rev-vdW-DF2 gives an ordered monolayer of the phosphonic acid C12H27O3P (R-PO(OH)2 → RPO3H* + ½ H2, R = dodecyl) on clean Mo(110) (coverage 4.77 molecules nm⁻², 1 per surface cell) (remark: not checked against measurements) an energy of reaction per attached molecule starting from the unfunctionalised substrate and the gas (negative if downhill) of -3.80 eV, a SAM formation energy per area vs the unfunctionalized surface and gas-phase precursor (favorable when negative) of -18.1 eV/nm² and a work function of the unfunctionalized surface of 4.83 eV.